Computed values

* gas-phase ligand exchange Rh(C2H4)2Cp + AlCl3 → Rh(C2H4)2Cl + AlCpCl2: PW6B95-D3(BJ)//ωB97X-D3(BJ) (remark: not checked against measurements; a lower saddle may exist) singlet TS enthalpy at 298 K with respect to the isolated reactants (step 1 of 2) 0.0 kJ/mol
* gas-phase formation of TaH(CH3)2Cl2 and AlH2(CH3) from Ta(CH3)3Cl2 and AlH3 via ligand exchange: PBE0-D3(BJ)//ωB97X-D3(BJ) (remark: not checked against measurements; one step's saddle wasn't found in DFT) singlet TS enthalpy at 298 K with respect to the isolated reactants (step 2 of 2) -51.3 kJ/mol
* gas-phase silyl group transfer between IrCl(CO)3 and SiH4 producing Ir(SiH3)(CO)3 and HCl: CCSD(T)//ωB97X-D3(BJ) (remark: not checked against measurements; its basis overbinds saddles with such heavy atoms, so the barrier is probably too low) singlet TS enthalpy at 298 K with respect to the isolated reactants (step 1 of 2) 40.2 kJ/mol
* gas-phase formation of SiHCl3 and AlH2Cl from SiCl4 and AlH3 via ligand exchange: r2SCAN-D4//ωB97X-D3(BJ) (remark: not checked against measurements) singlet TS enthalpy at 298 K with respect to the isolated reactants (step 2 of 2) -3.6 kJ/mol
* gas-phase formation of BClF2 and BCl2F from BF3 and BCl3 via ligand exchange: ωB97M-V//ωB97X-D3(BJ) (remark: not checked against measurements) singlet TS enthalpy at 298 K with respect to the isolated reactants (step 1 of 2) 53.6 kJ/mol
* gas-phase ligand exchange Pt(MeCp)(CH3)3 + AlH3 → PtH(MeCp)(CH3)2 + AlH2(CH3): ωB97M-V//ωB97X-D3(BJ) (remark: not checked against measurements) singlet TS enthalpy at 298 K with respect to the isolated reactants (step 2 of 2) -15.5 kJ/mol
* the gas-phase oxidative addition PtCl2(CO) + SiH2Cl2 → Pt(SiH2Cl)Cl3(CO): ωB97M-V//ωB97X-D3(BJ) (remark: this method missed its lab check on activation energies; the saddle lies below the product; part of the path wasn't followed, so the barrier may be higher) singlet TS enthalpy at 298 K with respect to the isolated reactants -26.5 kJ/mol
* gas-phase formation of WClF5 and Al(CH3)2F from WF6 and Al(CH3)2Cl via ligand exchange: ωB97M-V//ωB97X-D3(BJ) (ωB97X-V for some structures) (remark: not checked against measurements) singlet TS enthalpy at 298 K with respect to the isolated reactants (step 2 of 2) 28.0 kJ/mol
* gas-phase ligand exchange MoH2Cp2 + AlH3 → MoH3Cp + AlH2Cp: PBE0-D3(BJ)//ωB97X-D3(BJ) (remark: not checked against measurements) singlet TS enthalpy at 298 K with respect to the isolated reactants (step 2 of 2) 2.3 kJ/mol
* gas-phase oxidative-addition pathway from Pt(CH3)2 + N2H4 to Pt(CH3)2(NH2)2: ωB97M-V//ωB97X-D3(BJ) (remark: this method missed its lab check on activation energies; spin-contaminated) singlet TS enthalpy at 298 K with respect to the isolated reactants (step 2 of 2) 63.4 kJ/mol
* gas-phase formation of NbHF4 and AlH2F from NbF5 and AlH3 via ligand exchange: r2SCAN-D4//ωB97X-D3(BJ) (remark: not checked against measurements) singlet TS enthalpy at 298 K with respect to the isolated reactants (step 2 of 2) -85.9 kJ/mol
* HCl oxidative addition to [Ru(dmbd)(CO)2] forming [RuH(dmbd)Cl(CO)2] in the gas phase, dmbd: 2,3-dimethylbutadiene: PBE0-D3(BJ)//ωB97X-D3(BJ) (remark: the same calculation in ωB97M-V missed its lab check on activation energies; part of the path wasn't followed, so the barrier may be higher; one step's saddle wasn't found in DFT) singlet TS enthalpy at 298 K with respect to the isolated reactants (step 2 of 2) -31.5 kJ/mol
* the gas-phase oxidative addition Rh(acac) + H2 → RhH2(acac), acac: acetylacetonate: ωB97M-V//ωB97X-D3(BJ) (remark: this method missed its lab check on activation energies; a ground state's spin is unsure; a lower saddle may exist) singlet TS enthalpy at 298 K with respect to the isolated reactants (step 2 of 2) -51.0 kJ/mol
* gas-phase formation of MoH(O)Cl3 and Al(CH3)2Cl from MoOCl4 and AlH(CH3)2 via ligand exchange: r2SCAN-D4//ωB97X-D3(BJ) (remark: not checked against measurements; a lower saddle may exist) singlet TS enthalpy at 298 K with respect to the isolated reactants (step 2 of 2) -108.4 kJ/mol
* gas-phase formation of NbHCl4 and Al(CH3)2Cl from NbCl5 and AlH(CH3)2 via ligand exchange: PBE0-D3(BJ)//ωB97X-D3(BJ) (remark: not checked against measurements) singlet TS enthalpy at 298 K with respect to the isolated reactants (step 2 of 2) -118.1 kJ/mol
* gas-phase reaction Hf(N(CH3)2)3Cp + cyclo[OSiH2OSiH2] → Hf(OSiH2OSiH2N(CH3)2)(N(CH3)2)2Cp, second reactant: a molecular model of a siloxane ring of two Si; surface modeled: silica: PW6B95-D3(BJ)//ωB97X-D3(BJ) (remark: not checked against measurements) singlet TS enthalpy at 298 K with respect to the isolated reactants (step 2 of 2) -119.1 kJ/mol
* the gas-phase ligand exchange Ru(C2H5)Cp(CO)2 + AlH3 → RuH(C2H5)(CO)2 + AlH2Cp: ωB97M-V//ωB97X-D3(BJ) (remark: not checked against measurements) singlet TS enthalpy at 298 K with respect to the isolated reactants (step 1 of 2) 45.9 kJ/mol
* gas-phase ligand exchange Co(acac)2 + BH3 → CoH(acac) + BH2OC(CH3)(CHC(CH3)(O)), acac: acetylacetonate: r2SCAN-D4//ωB97X-D3(BJ) (remark: not checked against measurements) transition-state enthalpy at 298 K (relative to the separated reactants, quartet path, step 2 of 2) 6.1 kJ/mol
* gas-phase formation of MoClF5 and BCl2F from MoF6 and BCl3 via ligand exchange: PBE0-D3(BJ)//ωB97X-D3(BJ) (remark: not checked against measurements) singlet TS enthalpy at 298 K with respect to the isolated reactants (step 2 of 2) 40.8 kJ/mol
* bimolecular gas-phase insertion step SiH2 + HfF4 → Hf(SiH2F)F3: ωB97M-V//ωB97X-D3(BJ) (remark: this method missed its lab check on activation energies) singlet TS enthalpy at 298 K with respect to the isolated reactants (step 2 of 2) -101.8 kJ/mol
* gas-phase ligand exchange Ir(acac)(CO)2 + SiH3N(CH3)2 → Ir(N(CH3)2)(CO)2 + SiH3OC(CH3)(CHC(CH3)(O)), acac: acetylacetonate: PW6B95-D3(BJ)//ωB97X-D3(BJ) (remark: not checked against measurements; a far lower saddle may exist) singlet TS enthalpy at 298 K with respect to the isolated reactants (step 2 of 2) 74.4 kJ/mol
* gas-phase formation of WHCl5 and BH2Cl from WCl6 and BH3 via ligand exchange: PW6B95-D3(BJ)//ωB97X-D3(BJ) (ωB97X-V for some structures) (remark: not checked against measurements; one step's saddle wasn't found in DFT) singlet TS enthalpy at 298 K with respect to the isolated reactants (step 1 of 2) 12.6 kJ/mol
* bimolecular gas-phase insertion step SiH2 + Al(CH3)2Cl → Al(SiH2Cl)(CH3)2: r2SCAN-D4//ωB97X-D3(BJ) (remark: the same calculation in ωB97M-V missed its lab check on activation energies) singlet TS enthalpy at 298 K with respect to the isolated reactants (step 2 of 2) -164.2 kJ/mol
* gas-phase oxygen atom transfer reaction WOF4 + CO → WF4 + CO2: r2SCAN-D4//ωB97X-D3(BJ) (remark: the same calculation in ωB97M-V missed its lab check on activation energies; the saddle lies below the separated products; part of the path wasn't followed, so the barrier may be higher; a far lower saddle may exist) singlet TS enthalpy at 298 K with respect to the isolated reactants 129.1 kJ/mol